Calculated properties

## amorphous SiO_x (x = 1.75) in a supercell of composition Si₄₀O₇₀, one triplet O2 molecule
PBE0-D3(BJ) on r2SCAN+rVV10 geometries results
remark: not checked against measurements; the glass is a bond-switching model; the search can miss sites where the gas takes an electron or reacts
barrier to permeation (highest point of the easiest path through the glass, relative to the free gas, median over 5 cells): 0.91 eV
barrier to diffusion (highest point of the easiest path through the glass, relative to the lowest site, median over 5 cells): 1.15 eV